DFT (r2SCAN) predicts that SrZnBe2F8 in C2/m, monoclinic has a mean Bader charge (Sr) of 1.77 e, a mean Bader charge (Zn) of 1.55 e, a mean Bader charge (Be) of 1.78 e and a mean Bader charge (F) of -0.86 e.